DFT results

crystal	case	functional	remark	result
β-Si3N4(0001) slab covered with 6.0 F/nm² and 6.0 NH/nm²	etch step (*N)2SiF2 + CH3F(g) → (*N)SiF3 + *N(CH3) (CH3F breaking the Si-N back bond; once the site has reacted with 1 HF; the site also has a dative bond to *NH2), lateral cell size: 1.50 nm²	r2SCAN+rVV10	one edge is a state of the slab's back	position of the slab's highest filled level prior to reaction, with the vacuum level set to zero -6.47 eV; lowest unoccupied orbital energy of the initial slab on the absolute vacuum scale -1.86 eV
amorphous SiO2 with a surface OH density of 4.1 nm⁻²	reaction (O)2Zr(NMe2)2* + H2O → (O)2Zr(NMe2)(OH)* + HNMe2 (co-reactant's ligand exchange; following O-H* + Zr(NMe2)4 → O-Zr(NMe2)3* + HNMe2 and then O-H* + O-Zr(NMe2)3* → (O)2Zr(NMe2)2* + HNMe2; the grafted Zr is bonded to two O and one OH of the surface), computational cell spanning 1.45 nm^2	r2SCAN+rVV10	one patch of a glass that a learned potential made	E_HOMO (slab, vs. vacuum, after reaction, any gas product removed) -5.70 eV; energy of the slab's lowest unoccupied state relative to the vacuum level after reaction and removal of any gas-phase product -1.53 eV; difference in surface-normal dipole per cell, reacted surface without any gaseous product minus the step's starting surface (positive towards the vacuum) 0.01 e Å